Computed values

cubic Co₂₁In₂B₆ in Fm-3m | r²SCAN | formation energy -0.06 eV/atom
LiGe2N3 in Cmc21 | HSE | formation energy -0.37 eV/atom
monoclinic Ba₂NdAlO₅ in P2₁ | r²SCAN | formation energy -3.25 eV/atom
triclinic Li₄Ta₃TeO₁₂ in P1 | r²SCAN | formation energy -2.53 eV/atom